DFT results

## LaRu12 (I4/mmm)
PET-OMat-S (machine-learned potential) results
isotropic shear modulus μ (Hill approximation): 78.08 GPa
VRH-averaged elastic modulus E: 203.0 GPa
elastic tensor component C11: 312.9 GPa
elastic tensor component C12: 90.21 GPa
elastic tensor component C13: 102.5 GPa
elastic tensor component C33: 308.4 GPa

## SrAu2ZnSn (C2)
PET-OMat-S (machine-learned potential) results
isotropic shear modulus μ (Hill approximation): 11.36 GPa
VRH-averaged elastic modulus E: 31.93 GPa
maximum zone-centre vibrational frequency of the computational cell: 155.1 cm^-1
ΔE relative to the I-4m2 configuration: 5.990 meV/atom
VRH Poisson's ratio: 0.405
aggregate compressional wave velocity VP: 2.782 km s⁻¹

## RuCo3GeSi3 (R3)
PET-OMat-S (machine-learned potential) results
isotropic shear modulus μ (Hill approximation): 94.30 GPa
VRH-averaged elastic modulus E: 243.9 GPa
elastic tensor component C11: 316.6 GPa
elastic tensor component C12: 129.6 GPa
elastic tensor component C13: 133.2 GPa
elastic tensor component C33: 345.3 GPa

## Pd2P (Cmc21)
MACE-MPA-0 (machine-learned potential) results
isotropic shear modulus μ (Hill approximation): 22.75 GPa
VRH-averaged elastic modulus E: 64.72 GPa
VRH Poisson's ratio: 0.423
aggregate compressional wave velocity VP: 4.338 km s⁻¹
speed of sound (shear waves, polycrystal): 1.588 km s⁻¹
θD from elastic constants: 217.9 K

## Mn2Rh3Bi (P-3m1)
PET-OMat-S (machine-learned potential) results
isotropic shear modulus μ (Hill approximation): 37.54 GPa
VRH-averaged elastic modulus E: 103.8 GPa
elastic tensor component C11: 225.2 GPa
elastic tensor component C12: 112.9 GPa
elastic tensor component C13: 110.8 GPa
elastic tensor component C33: 210.5 GPa

## CrCoGe (P-62m)
PET-OMat-S (machine-learned potential) results
isotropic shear modulus μ (Hill approximation): 67.28 GPa
VRH-averaged elastic modulus E: 174.3 GPa
elastic tensor component C11: 217.0 GPa
elastic tensor component C12: 83.82 GPa
elastic tensor component C13: 117.8 GPa
elastic tensor component C33: 205.1 GPa

## Ca2MgZnN (P4/mmm)
SevenNet-l3i5 (machine-learned potential) results
isotropic shear modulus μ (Hill approximation): 33.12 GPa
VRH-averaged elastic modulus E: 82.95 GPa
elastic tensor component C11: 109.5 GPa
elastic tensor component C12: 21.29 GPa
elastic tensor component C13: 31.31 GPa
elastic tensor component C33: 116.6 GPa

## NaBaZnSb (F-43m), in the unit cell of NaBaHgSb
r2SCAN results
isotropic shear modulus μ (Hill approximation): 9.25 GPa
VRH-averaged elastic modulus E: 24.43 GPa
elastic tensor component C11: 41.21 GPa
elastic tensor component C12: 13.35 GPa
elastic tensor component C44: 6.99 GPa